According to revM06, Cd3Pb2Sn3S8 (Pmm2, no. 25) (remark: doubtful: it includes the strain energy of another functional's geometry) has an alloy formation enthalpy from the Pmm2 parent compounds Pb5Sn3S8 and Cd5Sn3S8 of 41.20 meV atom⁻¹.